Calculated properties

When Al on Si's site in alpha-quartz SiO2 (space group P3221) (charge 0, spin 1/2, about C1 symmetry, nucleus: O with 2 Si at 1.60 to 1.62 Å, 2.57 Å from the atom with the most spin) is calculated with DD-PBE0 on HSE06 geometries (remark: HSE06, which gave the structure, may spread the hole too far), the ¹⁷O A_iso is -4.27 MHz, the electron–nuclear dipolar coupling constant T for ¹⁷O (A∥ = A_iso + 2T) is -10.7 MHz, the ¹⁷O CQ is -5.41 MHz and the net unpaired spin inside the atomic Voronoi polyhedron is 0.054 electrons.
We ran ωB97M-V//ωB97X-D3(BJ) on the gas-phase dissociation SbEtCl2⁺ → SbEtCl⁺ + Cl (remark: not checked against measurements) and found that its ΔE_diss(0 K) is 2.21 eV.